{"formula": "La2RuAlO6", "sg": "Fm-3m", "xc": "DFT (r2SCAN)", "DOS within ~0.2 eV of EF [states/eV per atom]": 0.434}
{"formula": "Ga₂NP", "sg": "P3m1, No. 156", "case": "-1% biaxial strain in the (0001) plane", "xc": "WC", "DOS within ~0.2 eV of EF [states/eV per atom]": 0.091}
{"formula": "Pb3Hg2Te5", "sg": "C2/m", "xc": "DFT (PBEsol)", "DOS within ~0.2 eV of EF [states/eV per atom]": 0.313}
{"formula": "Ti3Nb3C4", "sg": "P-3m1", "case": "at 5 GPa", "xc": "revTPSS", "DOS within ~0.2 eV of EF [states/eV per atom]": 0.401}
{"formula": "AlB2-type tantalum diboride", "case": "at 6 GPa", "xc": "DFT (PBE)", "DOS within ~0.2 eV of EF [states/eV per atom]": 0.344, "Fermi-surface average of vF [10⁵ m/s]": 8.674, "polarization-averaged intraband plasma energy [eV]": 9.178, "Drude plasma frequency for light polarized in the basal plane [eV]": 9.052, "Drude ħω_p (c-axis component) [eV]": 9.424, "direction-averaged ρλ [10⁻¹⁶ Ω m²]": 5.742}
{"formula": "ordered Ta₀.₅Nb₀.₅P", "sg": "P3m1, No. 156", "xc": "r2SCAN+SOC", "remark": "doubtful", "DOS within ~0.2 eV of EF [states/eV per atom]": 0.411}
{"formula": "PbGeSi₆", "sg": "P3m1, No. 156", "xc": "DFT (r2SCAN)", "DOS within ~0.2 eV of EF [states/eV per atom]": 0.128}
{"formula": "AlCu₂Ag", "sg": "R3̄m, No. 166", "case": "at 8 GPa", "xc": "DFT (r2SCAN)", "DOS within ~0.2 eV of EF [states/eV per atom]": 0.255}